compound, space group, case, method, remark, isotropic ¹⁷⁷Hf hyperfine coupling a [MHz], axial ¹⁷⁷Hf hyperfine coupling b (A∥ = a + 2b) [MHz]
polar orthorhombic HfO2, Pca21, "nearest-neighbor Ti_Hf–Y_Hf pair, charge 0, spin 1/2, about C1 symmetry, nucleus: Hf with 7 O at 2.08 to 2.20 Å, 2.13 Å from the atom with the most spin", DD-PBE0 on HSE06 geometries, "hardly checked against measurements for such a metal; a lower, rearranged state exists; the electron may be partly the host's own; the isotropic part lacks core polarization", -16.3, -0.49